crystal & system & method & remark & result \\
\hline
pristine Mo(110) & C atom (in C4F4; bonded to C and F, and to 3 Mo of the surface) of reacted hexafluorobutadiene (split into C4F4 (on Mo) and 2 × F (on Mo)), at a coverage of 0.89/nm² & RPBE ΔSCF on r2SCAN+rVV10 geometries & not checked against measurements; other products may be lower & C 1s XPS chemical shift vs. C bonded to 2 F and C in C₄F₆ vapor with the adsorbate-free substrate's work function added -5.99 eV \\
non-crystalline Al₂O₃ carrying 7.2 fluorine atoms per nm² of surface & C atom (in CH3; bonded to 3 H, and to Al of the surface) of reacted InMe3 (split into C2H6In (on F) and CH3 (on Al)), at a coverage of 0.90/nm² & r2SCAN ΔSCF on r2SCAN+rVV10 geometries & not checked against measurements; one small patch, and a learned potential made the glass; the surface is metastable, as it has a lower form; other products may be lower & C 1s binding energy shift with respect to C bound to 3 H and one In in gaseous trimethylindium 0.98 eV; initial-state part of the C 1s shift (relative to C bonded to 3 H and In in gaseous InMe3) 1.21 eV; final-state (screening) part of the C 1s shift (relative to C bonded to 3 H and In in gaseous InMe3) -0.23 eV \\